{"formula": "hydroxylated monoclinic HfO2(-111), with 2.3 terminal OH and 2.3 bridging OH per nm², after adsorbing 6.1 HCl per nm²", "case": "reaction HCl(g) → HCl(surface, split or whole), 1.31 nm² cell", "xc": "r²SCAN+rVV10", "remark": "not checked against measurements", "mean reaction energy between zero coverage and this coverage [eV]": -1.35, "ΔEr averaged over the coverage interval starting at 4.6 nm⁻² and ending at this coverage [eV]": -0.47}
{"formula": "Ga-Zn-O in the amorphous phase (Ga:Zn at. ratio 1:2)", "case": "O atom (bonded to 1 Ga and 3 Zn; 2.79 Å from the defect) at interstitial H (charge -1; as H on metal; nearest metals Zn at 1.6 Å, Zn at 1.8 Å, Ga at 2.8 Å, Ga at 2.9 Å and Ga at 3.1 Å)", "xc": "r²SCAN", "remark": "such values missed their lab check; a learned potential made the glass; usually not the lowest form at this charge", "¹⁷O quadrupole coupling C_Q (eQV_zz/h) [MHz]": 2.21, "electric-field-gradient (EFG) asymmetry η": 0.45}
{"formula": "HfBe2", "sg": "P6/mmm", "case": "r²SCAN geometry", "xc": "HSE", "remark": "the lattice has imaginary phonons at 295 K in one or more functionals", "ballistic-limit conductance per cross-sectional area, current crossing the (0001) plane [×10¹⁵ S/m²]": 0.894, "ballistic-limit conductance per cross-sectional area, current crossing the (10-10) plane [×10¹⁵ S/m²]": 0.743, "ballistic-limit conductance per cross-sectional area, current crossing the (11-20) plane [×10¹⁵ S/m²]": 0.757, "ballistic-limit conductance per cross-sectional area, current crossing the (10-11) plane [×10¹⁵ S/m²]": 0.875}
{"formula": "amorphous In-Ga-Zn oxide (In:Ga:Zn = 4:2:3)", "case": "O atom (bonded to 2 Ga and 2 Zn; 2.84 Å from the defect) at an O vacancy (charge +2; the missing O was bonded to 2 In and 2 Zn; nearest metals Zn at 2.3 Å, In at 2.5 Å, Zn at 2.6 Å, In at 3.1 Å and In at 3.3 Å)", "xc": "LAK on r²SCAN geometries", "remark": "such values missed their lab check; a learned potential made the glass", "¹⁷O quadrupole coupling C_Q (eQV_zz/h) [MHz]": 3.07}